DFT-PBEsol predicts that the (11-20) surface of MgCdZn2Te4 (space group R3m) (4.4 Å film) has an ionization energy of 5.53 eV.
HSE12s predicts that the (11-20) surface of AgAuAl2O4 (space group P-6m2) (5.8 Å film) has an ionization energy of 5.12 eV.
PBEsol+D3(BJ) predicts that the (010) surface of RbGeF2Cl (space group P21/m) (18.0 Å film) has an ionization energy of 5.93 eV.
DFT (r2SCAN) gives a neutral Sn-on-S antisite (next to 3 Sn) in a sheet of Sn2PtS6 (27-atom cell) (remark: doubtful) an ionization energy of 5.97 eV.
DFT (r2SCAN) gives the F$_{5}$KZr(001) surface (space group Immm, no. 71) (4.6 Å thick film) an ionization energy of 9.53 eV.
r2SCAN+D4 gives the CaCl$_{2}$Cs$_{2}$I$_{2}$(100) surface (space group I4/mmm, no. 139) (8.1 Å thick film) an ionization energy of 5.40 eV.
r2SCAN+D4 gives the ordered In$_{0.25}$Al$_{0.75}$P(010) surface (space group Cm, no. 8) (7.9 Å thick film) an ionization energy of 5.92 eV.
hybrid DFT (HSE06) predicts that a neutral Se vacancy in a sheet of SiSbSe3 (30-atom cell) has an ionization energy of 5.65 eV.
hybrid DFT (HSE06) gives the (100) surface of K2HgGeSe4 (space group I-42m) (7.9 Å film) an ionization energy of 6.13 eV.
r2SCAN+rVV10 predicts that the (11-20) surface of SrSnS3 (space group R-3) (10.2 Å film) has an ionization energy of 6.05 eV.
HISS gives the magnesium dioxide(110) surface (space group Pa$\bar{3}$, no. 205) (5.1 Å thick film) an ionization energy of 6.46 eV.
DFT (LDA) gives a two-dimensional crystal of GeS$_{4}$Se$_{6}$Sn$_{4}$ (space group Cm, no. 8) (2L) an ionization energy of 6.23 eV.
DFT-PBEsol gives the (11-20) surface of CdZn2Se3 (space group P3m1) (6.1 Å film) an ionization energy of 5.66 eV.
DFT-PBEsol gives the La$_{2}$O$_{6}$ScTi(010) surface (space group P2$_{1}$/c, no. 14) (5.7 Å thick film) an ionization energy of 2.68 eV.
DFT-PBEsol predicts that the (110) surface of AgBO2 (space group I-42d) (14.8 Å film) has an ionization energy of 5.83 eV.
hybrid DFT (HSE06) gives the AlAsGaSb(110) surface (space group Pmc2$_{1}$, no. 26) (14.4 Å thick film) an ionization energy of 5.23 eV.